Calculated properties

- aqueous cleavage of the Si-Si bond of Si(OH)F-Si on an edge of a ten-atom cage cut from silicon and capped with H, as on a (100) face (a cluster model of silicon) by acid hydrolysis with H3O⁺, with 3 extra explicit water molecules and 1 M etchant, via an associative route: PBE0-D3(BJ)/SMD//B3LYP-D4 (remark: this method missed its lab check; in ωB97M-V/SMD it lies below a neighboring minimum, so is no barrier from that side; probably too high, as the hydronium must stay beside the bond) G_rel of the 2nd TS (H transfer, 25 °C, reference: reactants at infinite separation) 89.0 kJ/mol, ΔG(isolated reactants → TS4 with 2 H transfers) at 25 °C 102.4 kJ/mol